Simulation summary

With ωB97M(2)//PBE0-D3(BJ), we obtain for the gas-phase reaction InMe2(NiPr2) → InMe2(NHiPr) + propene (remark: not checked against measurements) a single-step barrier height in enthalpy at 298 K of 273.4 kJ/mol. With r2SCAN+rVV10, we obtain for a freestanding (-111)-oriented monoclinic HfO₂ (P21/c) thin film with a thickness of 6 cation layers (no surface passivation, Be incorporated on Hf sites of the uppermost cation layer, 1 per 44 Å² cell along with 1 oxygen vacancy) (remark: not checked against measurements) a solution energy (taking up wurtzite BeO and giving off monoclinic HfO2) of 1.119 eV per Be and a doping-induced shift of the dopant-side vacuum level relative to the far-side vacuum level of 0.32 eV. Calculations on the gas-phase dissociation MnI(CO)2 → MnI(CO) + CO with B2GP-PLYP-D3(BJ)//ωB97X-D3(BJ) (remark: not checked against measurements; spin-contaminated) yield a BDE(0 K) of 0.75 eV. With DFT-r2SCAN, we obtain for an O atom (bonded to 1 Ga and 3 Zn; 3.55 Å from the defect) at an O vacancy (charge 0; the missing O was bonded to 1 In, 1 Ga and 1 Zn; nearest metals In at 1.6 Å, Ga at 1.6 Å, Zn at 2.7 Å, Zn at 3.1 Å and Ga at 3.4 Å) in amorphous InGaZnO₄ (a-InGaZnO₄) (remark: not checked against measurements; a learned potential made the glass; with the core hole its sign may differ) an initial-state chemical shift of the O 1s binding energy from its mean in the defect-free film of 0.18 eV and a change in the atom's initial-state O 1s binding energy on introducing the defect of -0.07 eV. Calculations on the bond scission of adsorbed SiH₂Cl that gives SiHCl* and H* on ruthenium (0001) with RPBE//rev-vdW-DF2 yield a forward activation barrier from the adsorbed reactant of 0.39 eV. Calculations on the gas-phase dissociation Ge(OH)(Me-amd) → Ge(OH) + Me-amd (Me-amd: N,N'-dimethylacetamidinato) with PBE0-D3(BJ)//ωB97X-D3(BJ) (remark: not checked against measurements) yield a BDE(0 K) of 3.60 eV. Calculations on the gas-phase reaction P(iPr)3 → P(iPr)2 + iPr with r2SCAN-D4//PBE0-D3(BJ) yield a ΔH_diss(298 K) of the bond of 239.9 kJ/mol. Calculations on (La, Al) co-substituted perovskite SrTiO₃ (1 La on Sr sites and 1 Al on Ti sites per 4 formula units) (lowest-energy ordering identified, epitaxial (110) film strained biaxially by 0%, P1, axes apc ≤ bpc, single-domain state at T = 0 K, strain held fixed) with DFT (LDA) (remark: the same calculation in r2SCAN+rVV10 missed its lab check; for one orientation of the dopants; the cell is polar, so this may be a frozen ferroelectric's response; omits the quantum motion that keeps real SrTiO3 non-polar) yield a lowest principal static dielectric constant of 48.2, an intermediate principal static dielectric constant of 79.0 and a highest principal value of the static permittivity tensor of 131. With a collision-limit estimate on ωB97M(2)//PBE0-D3(BJ) with Lindemann falloff, we obtain for the gas-phase reaction PtCl2(CO)2 → PtCl2(CO) + CO (remark: not checked against measurements) a log10 of an upper bound on the rate constant in s⁻¹ at 300 °C, in 100 Pa of N₂ of 0.0. Calculations on the reaction Si-H + HF → Si-F + H2 of one molecule with one Si-H bond in H₁₂Si₁₀₈ model of a-Si:H with 10% H (at one 1.49 Å bond picked for a low transition state, with the attacked Si bonded to H at 1.49, H at 1.49, Si at 2.30 and Si at 2.30 Å, and the leaving H to Si at 1.49 Å, the 1st of 2 such) with r2SCAN on r2SCAN+rVV10 geometries (remark: the same calculation in r2SCAN+rVV10 missed its lab check on reaction energies; a learned potential made the glass; some cells of the glass have a lower form) yield a ΔE_rxn (vs. free molecule + empty glass, by-product removed to the gas phase, negative = favourable) of -0.98 eV. Calculations on a pair of neutral F and Tc atoms in vacuum (lowest electronic state found, relative to the separated-atom limit) with scalar-relativistic LDA (remark: not checked against measurements) yield a pair interaction energy at an interatomic distance of 0.5 Å of 772.9 eV, a pair interaction energy at an interatomic distance of 0.6 Å of 419.5 eV, a pair interaction energy at an interatomic distance of 0.7 Å of 227.9 eV, a pair interaction energy at an interatomic distance of 0.8 Å of 127.1 eV, a pair interaction energy at an interatomic distance of 0.9 Å of 72.65 eV and a pair interaction energy at an interatomic distance of 1 Å of 41.59 eV. Calculations on the reaction Al-O + H2O → Al-OH + H-O of one molecule with one Al-O bond in non-crystalline Zr₂Al₂O₇ (at a 1.82 Å scissile bond chosen as representative, where the attacked aluminum has 5 O ligands and the leaving oxygen binds 1 Al and 2 Zr at 108° and 136° to the bond) with PBE0-D3(BJ) on r2SCAN+rVV10 geometries (remark: barely checked against measurements; a learned potential made the glass; other bonds change too; probably about 0.2 eV too low, to judge by coupled cluster on molecules; the search is unsure in glasses with a metal; the attacked bond doesn't fully break; a higher saddle may lie on the way) yield a barrier height ΔE‡ relative to the infinitely separated molecule and glass of 1.10 eV. With rev-vdW-DF2, we obtain for Mo(NMe2)4 adsorbed on bare Co(0001) (molecular adsorbate, areal density 0.68 nm⁻²) (remark: the same calculation in r2SCAN+rVV10 missed its lab check) an adsorption energy, negative when adsorption is favourable of -2.61 eV. With PBE0-D3(BJ)//ωB97X-D3(BJ), we obtain for the Cl⁻ + CrOCl₂⁺ ion-pair channel of gas-phase CrOCl₃ under electron impact (remark: not checked against measurements) a thermochemical threshold at 0 K of 9.19 eV. With r2SCAN-D4//rev-vdW-DF2, we obtain for solid Ti(C14H18)(Me)2 (C14H18 has SMILES CC1=C(C)C2=C(C)C(C)=C(C)C2=C1C) (P21/c molecular crystal with 4 formula units in the primitive unit cell) (remark: the same calculation in rev-vdW-DF2 missed its lab check on differences between like compounds) an electronic sublimation energy (no vibrational corrections) of 94.2 kJ/mol, a sublimation enthalpy at 298 K, estimated as the static lattice energy magnitude minus 2RT of 89.2 kJ/mol and a D4 vdW part of the vibrationless sublimation energy of 60.4 kJ/mol. With ωB97M-V//ωB97X-D3(BJ), we obtain for the gas-phase dissociation ZnMe(NSi2H6)⁻ → Zn(NSi2H6)⁻ + CH3 (remark: not checked against measurements) a dissociation energy (T = 0 K) of 1.31 eV. With scalar-relativistic r2SCAN, we obtain for a pair of neutral Ca and V atoms in vacuum (lowest electronic state found, relative to the separated-atom limit) (remark: not checked against measurements) a pair interaction energy at an interatomic distance of 0.5 Å of 917.7 eV, a pair interaction energy at an interatomic distance of 0.6 Å of 536.6 eV and a pair interaction energy at an interatomic distance of 0.7 Å of 306.3 eV. With scalar-relativistic r2SCAN, we obtain for an isolated pair of neutral Zn and Ga atoms (lowest electronic state found) a HOMO energy at 0.25 Å of -6.88 eV, a HOMO energy at 0.3 Å of -6.94 eV, a HOMO energy at 0.35 Å of -4.11 eV, a HOMO energy at 0.4 Å of -3.09 eV, a HOMO energy at 0.45 Å of -3.31 eV and a HOMO energy at 0.5 Å of -3.29 eV. Calculations on Mo substituting for Al at the (110) antiphase boundary in rhodium aluminide (RhAl) (space group Pm-3m) (1/2[1-11] translation, with the structure then moved off ideal parallel to the fault plane) with DFT-r2SCAN (remark: not checked against measurements; the guest's magnetic state differs between sites) yield a segregation energy at the site closest to the fault plane (negative = bound) of -1.081 eV. With HSE06 on r2SCAN geometries, we obtain for Cu migration by the interstitial mechanism in TaC (space group Fm-3m) (remark: not checked against measurements; a hybrid on so coarse a k-mesh is unreliable in a metal) a 3D migration barrier of 2.45 eV. Calculations on an ordered monolayer of the thiol C18H38S (R-SH → RS* + ½ H2, R = octadecyl) on bare Cu(111) with BEEF-vdW on rev-vdW-DF2 geometries (remark: not checked against measurements; without the metal adatoms that real thiolates bind; a small difference, which magnifies errors) yield an incremental reaction energy per added molecule (3.64 → 4.55 nm⁻², negative if exothermic) of -2.4 eV and an incremental reaction energy per added molecule (4.55 → 5.21 nm⁻², negative if exothermic) of 0.2 eV. With r2SCAN on HSE06 geometries, we obtain for P on Si's site in Si2N2O (space group Cmc21) (charge 0, spin 1/2, about C1 symmetry, nucleus: P with 1 O at 1.69 Å and 3 N at 1.70 to 1.81 Å, part of the defect and with the most spin) (remark: this charge is never the stable one; the isotropic part lacks core polarization) a ³¹P Fermi contact hyperfine constant of 3175 MHz and an axial hyperfine parameter b of phosphorus-31 (with A∥ = a + 2b) of 123 MHz. Calculations on a Pb substitutional on Mo (PbMo) in molybdenite (molybdenum disulfide) (space group P6₃/mmc) with DD-RSH-CAM (remark: spin-orbit coupling matters here, and is left out) yield a trap level Et − Ev (0/-) of 0.39 eV, a trap depth Ec − Et (0/-) of 1.08 eV, a trap level Et − Ev (-/2-) of 0.96 eV and a trap depth Ec − Et (-/2-) of 0.50 eV. Calculations on the reaction Al(CH3)2* + F* → Al vacancy + AlF(CH3)2(g) at a top Al atom (originally bonded to 2 O and 2 F) on amorphous Al₂O₃ with 7.2 F/nm² (in-plane supercell area: 1.11 nm2) with HSE06-D3(BJ)//r2SCAN+rVV10 (remark: not checked against measurements; a state may be metastable; one patch of a glass that a learned potential made; the surface is metastable, as it has a lower form) yield a ΔE_des of the etch product of 2.73 eV.